DFT results

FeNbF6 in Fm-3m, FM
functional: r2SCAN meta-GGA
remark: doubtful: it includes the strain energy of another functional's geometry
energy of formation: -2.9 eV/atom

Fe7Pt in Pmmm
functional: MACE-MPA-0 (machine-learned potential)
energy of formation: 0.0 eV/atom

CsTlHg2Sb2 in P-3m1
functional: DFT (PBEsol)
energy of formation: -0.2 eV/atom

P4Te3S3 in Cm
functional: r²SCAN-L
remark: doubtful: it includes the strain energy of another functional's geometry
energy of formation: 0.1 eV/atom

SrLaPt2P2 in P-3m1
functional: rev-vdW-DF2
remark: doubtful: it includes the strain energy of another functional's geometry
energy of formation: -1.3 eV/atom

PrAuAl3 in I4mm
functional: PET-OMat-S (machine-learned potential)
energy of formation: -0.6 eV/atom

IrSbTe in Pmn2_1
functional: optB88-vdW
energy of formation: -0.2 eV/atom

Ir3RuO8 in R-3
functional: MS0
remark: doubtful: it includes the strain energy of another functional's geometry
energy of formation: -0.8 eV/atom

Ni12AlBi3 in P4/mmm
functional: DFT-LDA
remark: doubtful: it includes the strain energy of another functional's geometry
energy of formation: 0.0 eV/atom

HfSn2S4Se2 in C2/m
functional: rev-vdW-DF2
energy of formation: -0.8 eV/atom

BaMgAg2Nb2O8 in P-3
functional: SevenNet-0 (machine-learned potential)
energy of formation: -2.1 eV/atom

La3Cu2Li4 in C2/m
functional: HSE06 hybrid DFT
energy of formation: 0.0 eV/atom